titanium arsenide in P4/nmm by PBEsol -> basal-plane resistivity scaling figure of merit (ρ_0λ) 9.772 10⁻¹⁶ Ω m², ρλ along the c-axis 28.98 10⁻¹⁶ Ω m²
Ir2CoAl3 in P-3m1 by PBEsol -> basal-plane resistivity scaling figure of merit (ρ_0λ) 19.11 10⁻¹⁶ Ω m², ρλ along the c-axis 19.79 10⁻¹⁶ Ω m², Poisson's ratio ν_H in the Hill approximation 0.299, aggregate compressional wave velocity V_P 5.686 km/s, transverse acoustic velocity v_T in polycrystalline form 3.042 km/s, θ_D from the mean sound velocity 432.8 K
L11 PtCu by BEEF-vdW -> basal-plane resistivity scaling figure of merit (ρ_0λ) 6.953 10⁻¹⁶ Ω m², ρλ along the c-axis 15.51 10⁻¹⁶ Ω m²
Sc3NiCu2 in P4/mmm by PBEsol -> basal-plane resistivity scaling figure of merit (ρ_0λ) 8.217 10⁻¹⁶ Ω m², ρλ along the c-axis 10.66 10⁻¹⁶ Ω m², Poisson's ratio ν_H in the Hill approximation 0.314, aggregate compressional wave velocity V_P 5.465 km/s, transverse acoustic velocity v_T in polycrystalline form 2.848 km/s, θ_D from the mean sound velocity 375.8 K
NbNi2Mg in P4/mmm, on the lattice of NbNi2In by PBEsol -> basal-plane resistivity scaling figure of merit (ρ_0λ) 12.82 10⁻¹⁶ Ω m², ρλ along the c-axis 14.08 10⁻¹⁶ Ω m²
copper(II) oxide in P4_2/mmc, on the lattice of AgO by BEEF-vdW -> basal-plane resistivity scaling figure of merit (ρ_0λ) 21.55 10⁻¹⁶ Ω m², ρλ along the c-axis 11.38 10⁻¹⁶ Ω m²
Ir2RhCu in I-4m2, on the lattice of Ir2RhPt by r2SCAN -> basal-plane resistivity scaling figure of merit (ρ_0λ) 5.736 10⁻¹⁶ Ω m², ρλ along the c-axis 13.71 10⁻¹⁶ Ω m²
Li2Cu in I4/mmm by r2SCAN -> basal-plane resistivity scaling figure of merit (ρ_0λ) 7.613 10⁻¹⁶ Ω m², ρλ along the c-axis 10.91 10⁻¹⁶ Ω m²
dititanium nitride in R-3m, on the lattice of Mo2N by r2SCAN -> basal-plane resistivity scaling figure of merit (ρ_0λ) 8.996 10⁻¹⁶ Ω m², ρλ along the c-axis 6.986 10⁻¹⁶ Ω m²
TiCuIn in P6_3/mmc by r2SCAN -> basal-plane resistivity scaling figure of merit (ρ_0λ) 21.52 10⁻¹⁶ Ω m², ρλ along the c-axis 4.872 10⁻¹⁶ Ω m², Poisson's ratio ν_H in the Hill approximation 0.293, aggregate compressional wave velocity V_P 5.052 km/s, transverse acoustic velocity v_T in polycrystalline form 2.732 km/s, θ_D from the mean sound velocity 356.4 K
PtZn3 in P4/mmm by r2SCAN -> basal-plane resistivity scaling figure of merit (ρ_0λ) 10.54 10⁻¹⁶ Ω m², ρλ along the c-axis 7.927 10⁻¹⁶ Ω m²
bcc sodium, -2.25% biaxial strain in the (111) plane, other dimensions held by PBEsol -> basal-plane resistivity scaling figure of merit (ρ_0λ) 13.53 10⁻¹⁶ Ω m², ρλ along the c-axis 13.54 10⁻¹⁶ Ω m², energy relative to the unstrained structure 2.075 meV atom⁻¹, direction-averaged in-plane stress σ_ip (positive for tension) -0.453 GPa
TiNiIn in P63/mmc, on the lattice of TiPtIn by PBEsol -> basal-plane resistivity scaling figure of merit (ρ_0λ) 23.77 10⁻¹⁶ Ω m², ρλ along the c-axis 4.949 10⁻¹⁶ Ω m²
Ca3Al in P-6m2 by PBEsol -> basal-plane resistivity scaling figure of merit (ρ_0λ) 13.76 10⁻¹⁶ Ω m², ρλ along the c-axis 24.19 10⁻¹⁶ Ω m²
ZnAgCu in P3m1 by r2SCAN -> basal-plane resistivity scaling figure of merit (ρ_0λ) 8.349 10⁻¹⁶ Ω m², ρλ along the c-axis 7.968 10⁻¹⁶ Ω m²
HfZn2 in P6/mmm by r2SCAN -> basal-plane resistivity scaling figure of merit (ρ_0λ) 11.91 10⁻¹⁶ Ω m², ρλ along the c-axis 10.11 10⁻¹⁶ Ω m²
Hf2CSn in R3m by r2SCAN -> basal-plane resistivity scaling figure of merit (ρ_0λ) 11.29 10⁻¹⁶ Ω m², ρλ along the c-axis 37.67 10⁻¹⁶ Ω m²
LaZnAs in P3m1, on the lattice of LaAuAs by PBEsol -> basal-plane resistivity scaling figure of merit (ρ_0λ) 70.94 10⁻¹⁶ Ω m², ρλ along the c-axis 60.57 10⁻¹⁶ Ω m²
TaNiCu2 in P4/mmm, on the lattice of TaNiAl2 by r2SCAN -> basal-plane resistivity scaling figure of merit (ρ_0λ) 7.855 10⁻¹⁶ Ω m², ρλ along the c-axis 11.94 10⁻¹⁶ Ω m²
Ti2GaN in R3m by r2SCAN -> basal-plane resistivity scaling figure of merit (ρ_0λ) 13.24 10⁻¹⁶ Ω m², ρλ along the c-axis 19.30 10⁻¹⁶ Ω m²
Pd3MgCu2 in P-3m1 by PBEsol -> basal-plane resistivity scaling figure of merit (ρ_0λ) 8.158 10⁻¹⁶ Ω m², ρλ along the c-axis 11.06 10⁻¹⁶ Ω m², Poisson's ratio ν_H in the Hill approximation 0.346, aggregate compressional wave velocity V_P 4.867 km/s, transverse acoustic velocity v_T in polycrystalline form 2.364 km/s, θ_D from the mean sound velocity 328.6 K
NbPt in P4/mmm by AM05 -> basal-plane resistivity scaling figure of merit (ρ_0λ) 7.718 10⁻¹⁶ Ω m², ρλ along the c-axis 8.864 10⁻¹⁶ Ω m²
ZrAgAl in I4mm by r2SCAN -> basal-plane resistivity scaling figure of merit (ρ_0λ) 14.55 10⁻¹⁶ Ω m², ρλ along the c-axis 20.22 10⁻¹⁶ Ω m²
ZrTi2Ru in P4mm by r2SCAN -> basal-plane resistivity scaling figure of merit (ρ_0λ) 8.092 10⁻¹⁶ Ω m², ρλ along the c-axis 14.99 10⁻¹⁶ Ω m²